DFT results

In on Hf's site near the interface of amorphous HfO2 on amorphous In3GaZn2O8, 5.7 Å into the amorphous HfO2 from interface 1, at a site bonded to 6 O / HSE06 (remark: one site in one model; this method missed its lab check) / isotropic O-17 hyperfine coupling constant of the atom with the largest spin density, charge state 0: -41.5 MHz
Al_Zr near the a-ZrO₂/a-Al₂O₃ interface, z = 1.3 Å into a-ZrO₂ (z = 0 at interface 1), bonding neighbors: 7 O / HSE06 (remark: one site in one model; this method missed its lab check) / isotropic O-17 hyperfine coupling constant of the atom with the largest spin density, charge state +2: -46.5 MHz
hydrogen interstitial near the heterointerface of an amorphous Y₂O₃ film on amorphous SiO₂, host a-Y₂O₃, depth from interface 1: 3.8 Å, bonded neighbors: 1 O at q = +2, 3 Y at q = -1 / HSE06 (remark: one site in one model; a charge may be bound only by the small cell; its depth differs with its charge; this method missed its lab check) / isotropic O-17 hyperfine coupling constant of the atom with the largest spin density, charge state +2: -57.1 MHz
carbon dangling bond (three silicon neighbors) with added oxygen near the interface between SiO₂ and the polar faces of 4H-SiC, depth 0.9 Å in the 4H-SiC, SiO₂ on C-face (000-1), interface 2 / HSE06 (remark: one site in one model; this method missed its lab check) / isotropic O-17 hyperfine coupling constant of the atom with the largest spin density, charge state +1: -31.7 MHz
an O vacancy with added Cl near the interface of amorphous HfO2 on amorphous Al2O3, 0.1 Å into the amorphous Al2O3 from interface 1 / HSE06 (remark: one site in one model; its depth differs with its charge; this method missed its lab check) / isotropic O-17 hyperfine coupling constant of the atom with the largest spin density, charge state +2: -52.3 MHz